DFT results

## TiAl3 in I4/mmm, Bi on Al's site, the lowest of the inequivalent sites, rich limits set by the pure elements or spontaneous vacancies, ignoring other compounds
RPBE on r2SCAN geometries results
remark: not checked against measurements
solution energy (Ti-rich, Bi from bulk Bi): 0.86 eV
solution energy (Al-rich, Bi from bulk Bi): 1.38 eV

## TaSi2 in P6222, La on Ta's site
optB86b-vdW on r2SCAN geometries results
remark: not checked against measurements
solution energy (against bulk La and bulk Ta): 3.70 eV

## GeS2 in the amorphous state, one CH4 molecule, lowest-energy site in one cell, centered 3.28 Å from the nearest atom of the pristine glass, shortest contact H–S 2.98 Å
PBE0-D3(BJ) on r2SCAN+rVV10 geometries results
remark: not checked against measurements; a learned potential made the glass
solution energy (from the free gas, negative if bound): -0.32 eV

## trigonal Nb2N in P-31m, Os on the N site, lowest-energy inequivalent site
optB86b-vdW on r2SCAN geometries results
remark: not checked against measurements
solution energy (against bulk Os and N2): 7.61 eV

## interstitial Ir atom in organosilicate glass (SiCOH) with a single methyl group per Si, in charge state -1, E_F = (E_VBM + E_CBM)/2, averaged over the most favourable site per cell
r²SCAN results
remark: not checked against measurements; the glass is a bond-switching model
solution energy (against bulk Ir): 4.58 eV
solution energy (against a free Ir atom): -2.52 eV

## Sc2O3 in the amorphous state, one Ar atom, lowest-energy site in one cell, centered 0.81 Å from the nearest atom of the pristine glass, shortest contact Ar–O 2.64 Å
r2SCAN on r2SCAN+rVV10 geometries results
remark: not checked against measurements; a learned potential made the glass; bonds of the glass change
solution energy (from the free gas, negative if bound): 2.42 eV

## cubic AuAl2 in Fm-3m, Br bound to the Al vacancy, Br coordinated by 4 Au and 6 Al, vacancy formation energy included, Br referenced to Br2 gas and removed Al to elemental Al
r2SCAN+rVV10 on rescaled r2SCAN geometries results
remark: not checked against measurements
solution energy (without zero-point energy): 2.19 eV
solution energy (with zero-point energy from r2SCAN): 2.20 eV

## an extra Sn atom in amorphous silicon oxycarbide with 9% C and no H, charge 0, mean over cells' lowest sites
DD-PBE0 on r2SCAN geometries results
remark: not checked against measurements; the glass is a bond-switching model
solution energy (against a free Sn atom): -1.83 eV

## cubic NbC in Fm-3m, Ir on the C site, chemical-potential range limited by precipitation of the pure elements or by vacancies forming spontaneously, without other compounds as competing phases
r²SCAN results
remark: not checked against measurements
solution energy (Nb-rich, Ir from bulk Ir): 4.15 eV
solution energy (C-rich, Ir from bulk Ir): 4.21 eV

## orthorhombic ZrSi2 in Cmcm, Sn on the Si site, lowest-energy inequivalent site, rich limits bounded by the elemental phases or spontaneous vacancy formation, competing compounds not considered
RPBE on r2SCAN geometries results
remark: not checked against measurements
solution energy (Zr-rich, Sn from bulk Sn): -0.13 eV
solution energy (Si-rich, Sn from bulk Sn): 0.69 eV

## an extra Be atom in amorphous TiSi, relaxed from the largest voids, mean over sites
PBEsol on r2SCAN geometries results
remark: not checked against measurements; a learned potential made the glass
solution energy (against bulk Be): 0.02 eV

## cubic NiSi2 in Fm-3m, Co on the Ni site, chemical-potential range limited by precipitation of the pure elements or by vacancies forming spontaneously, without other compounds as competing phases
PBEsol on r2SCAN geometries results
remark: not checked against measurements
solution energy (Ni-rich, Co from bulk Co): -0.72 eV
solution energy (Si-rich, Co from bulk Co): -2.08 eV

## hexagonal TaN in P-6m2, Rh on the Ta site, chemical-potential range limited by precipitation of the pure elements or by vacancies forming spontaneously, without other compounds as competing phases
PBEsol on r2SCAN geometries results
remark: not checked against measurements
solution energy (Ta-rich, Rh from bulk Rh): 3.63 eV
solution energy (N-rich, Rh from bulk Rh): 0.97 eV

## hexagonal Pd2Si in P-62m, La on the Pd site, lowest-energy inequivalent site
r²SCAN results
remark: not checked against measurements
solution energy (against bulk La and bulk Pd): 0.20 eV

## ZrB2 in P6/mmm, C trapped at a vacancy of B, C next to 3 B, including the vacancy's formation, C taken from CH4 with release of H2, removed B referred to the pure element
RPBE on rescaled r2SCAN geometries results
remark: not checked against measurements
solution energy (without zero-point energy): 3.17 eV
solution energy (with zero-point energy from r2SCAN): 2.62 eV

## NbAl3 in I4/mmm, Sb on Al's site, the lowest of the inequivalent sites
PBEsol on r2SCAN geometries results
remark: not checked against measurements
solution energy (against bulk Sb and bulk Al): 1.04 eV